{"formula": "cubic ZrNi₂Zn", "sg": "No. 225", "xc": "r²SCAN", "electronic DOS at the Fermi energy [per eV per atom]": 0.65}
{"formula": "orthorhombic CsAuCmTe₃", "sg": "No. 63", "xc": "r2SCAN+rVV10", "occupied Cm 5f band center relative to the Fermi level [eV]": -2.98, "number of electrons in occupied 5s states per Te atom": 1.8, "tellurium 5s band centre (filled states only, Fermi level at zero) [eV]": -10.59, "number of electrons in occupied 5p states per Te atom": 4.5, "tellurium 5p band centre (filled states only, Fermi level at zero) [eV]": -1.88}
{"formula": "hexagonal ScTiSnN", "sg": "No. 186", "xc": "r²SCAN", "average atomic basin volume of scandium from Bader analysis [Å^3]": 10.6, "average atomic basin volume of titanium from Bader analysis [Å^3]": 10.4, "average atomic basin volume of tin from Bader analysis [Å^3]": 27.8, "average atomic basin volume of nitrogen from Bader analysis [Å^3]": 13.4}
{"formula": "monoclinic CaMoF₅", "sg": "No. 15", "xc": "r2SCAN+U", "Mo local moment [μB]": 1.71}
{"formula": "BiMgIO6", "sg": "P312", "xc": "r2SCAN shifted to the HSE06 gap", "energy at which direct absorption first reaches 1 per micrometre [eV]": 3.11, "computed absorption onset relative to the band gap [eV]": 0.08, "energy at which direct absorption first reaches 10 per micrometre [eV]": 3.73, "α_dir(589 nm) [per μm]": 0.00, "ideal solar cell efficiency for a 0.5 μm thick absorber with direct absorption only [%]": 3.2}
{"formula": "tetragonal MgNi₄P₃", "sg": "No. 123", "xc": "r²SCAN", "cell volume per atom [Å3/atom]": 12.6}
{"formula": "orthorhombic SrYAuS₃", "sg": "No. 63", "xc": "r²SCAN", "electron effective mass along a [mₑ]": 0.48, "me* along b [mₑ]": 0.80, "electron effective mass along the c axis [mₑ]": 0.80}
{"formula": "orthorhombic Zr₄Cu₃Ga", "sg": "No. 25", "xc": "r²SCAN", "elastic tensor component C44 [GPa]": 68.8, "elastic tensor component C55 [GPa]": 10.5, "elastic tensor component C66 [GPa]": 71.1}
{"formula": "monoclinic TlDyP₂Se₆", "sg": "No. 4", "xc": "r2SCAN+rVV10 shifted to the HSE06 gap", "remark": "4f levels left out", "computed absorption onset relative to the band gap [eV]": 0.36, "energy at which direct absorption first reaches 10 per micrometre [eV]": 2.88, "α_dir(589 nm) [per μm]": 0.00, "ideal solar cell efficiency for a 0.5 μm thick absorber with direct absorption only [%]": 11.7}
{"formula": "hexagonal Cs₆HfS₄", "sg": "No. 186", "xc": "r2SCAN+rVV10", "Bader partial charge averaged over Cs sites [e]": 0.62, "Bader partial charge averaged over Hf sites [e]": 1.99, "Bader partial charge averaged over S sites [e]": -1.38}
{"formula": "cubic Ba₂HfTiS₆", "sg": "No. 225", "xc": "HSE06", "computed minimum direct band gap [eV]": 0.80, "computed E_gap with SO coupling [eV]": 0.75, "computed spin-orbit-corrected direct band-gap energy [eV]": 0.75}
{"formula": "monoclinic AlSbSe₄", "sg": "No. 12", "xc": "r2SCAN+rVV10", "number of electrons in occupied 3p states per Al atom": 1.8, "number of electrons in occupied 5s states per Sb atom": 1.5, "antimony 5s band centre (filled states only, Fermi level at zero) [eV]": -9.77, "number of electrons in occupied 5p states per Sb atom": 2.6, "number of electrons in occupied 4p states per Se atom": 4.4, "selenium 4p band centre (filled states only, Fermi level at zero) [eV]": -2.21}
{"formula": "monoclinic Rb₂KCrBr₆", "sg": "No. 14", "xc": "r2SCAN+U+rVV10", "average atomic basin volume of rubidium from Bader analysis [Å^3]": 29.4, "average atomic basin volume of potassium from Bader analysis [Å^3]": 20.4, "average atomic basin volume of chromium from Bader analysis [Å^3]": 10.2, "average atomic basin volume of bromine from Bader analysis [Å^3]": 40.1}
{"formula": "monoclinic BaSr₈Au₄", "sg": "No. 12", "xc": "r²SCAN", "cell volume per atom [Å3/atom]": 44.1}
{"formula": "tetragonal Na₂SrIrO₄", "sg": "No. 119", "xc": "r²SCAN", "hole eff. mass (ab plane) [mₑ]": 5.7, "mh* (∥ c) [mₑ]": 9.2}
{"formula": "tetragonal RhAuZn₂", "sg": "No. 139", "xc": "r²SCAN", "cell volume per atom [Å3/atom]": 14.3}
{"formula": "orthorhombic SrMg₂Au", "sg": "No. 63", "xc": "r²SCAN", "closest Mg–Au contact distance [angstrom]": 2.83, "closest Sr–Au contact distance [angstrom]": 3.21}
{"formula": "tetragonal Sc₂CoIn", "sg": "No. 123", "xc": "r²SCAN", "modulus of rigidity [GPa]": 52.6, "Young's modulus E [GPa]": 131, "ν": 0.24, "calculated density [g/cm3]": 5.73, "B [GPa]": 84.8, "A^U": 0.80}
{"formula": "Sr2Ni5Ge4", "sg": "Fmmm", "xc": "r²SCAN", "imaginary part of the dielectric constant due to interband transitions at 3 eV": 7.8, "imaginary part of the dielectric constant due to interband transitions at 5 eV": 7.9}
{"formula": "triclinic VRu₂Ir", "sg": "No. 1", "xc": "r²SCAN", "bare intraband plasma frequency ħω_p [eV]": 4.13, "lowest bare plasma energy over all polarisations [eV]": 3.73, "lowest plasmon frequency [eV]": 10.73, "solar-weighted absorptance of an optically thick sample [%]": 31, "visible light transmission (VLT) through a 10 nm film [%]": 7, "hyperbolic bandwidth [eV]": 0.00}
{"formula": "triclinic C₂₇H₂₄FeN₂", "sg": "No. 1", "xc": "r2SCAN+rVV10", "cell volume per atom [Å3/atom]": 9.1}
{"formula": "tetragonal Ta₂WZn", "sg": "No. 123", "xc": "r²SCAN", "bare intraband plasma frequency ħω_p [eV]": 3.26, "lowest plasmon frequency [eV]": 21.71, "solar-weighted absorptance of an optically thick sample [%]": 43, "visible light transmission (VLT) through a 10 nm film [%]": 18, "hyperbolic bandwidth [eV]": 0.00, "avg. Im ε_inter for λ from 800 to 2500 nm": 35}
{"formula": "trigonal Mg₇Ag₂", "sg": "No. 164", "xc": "r²SCAN", "average atomic basin volume of magnesium from Bader analysis [Å^3]": 11.6, "average atomic basin volume of silver from Bader analysis [Å^3]": 44.7}
{"formula": "triclinic BaCu₂SnSe₃S", "sg": "No. 1", "xc": "r2SCAN+rVV10", "EFG tensor eigenvalue Vzz for Ba [×10²¹ V/m²]": 5.39, "electric field gradient asymmetry η at the barium nucleus": 0.73, "Ba quadrupolar coupling constant CQ (absolute value) [MHz]": 30.8, "highest Ba NQR frequency [MHz]": 16.7, "EFG tensor eigenvalue Vzz for Sn [×10²¹ V/m²]": 3.31, "electric field gradient asymmetry η at the tin nucleus": 0.33}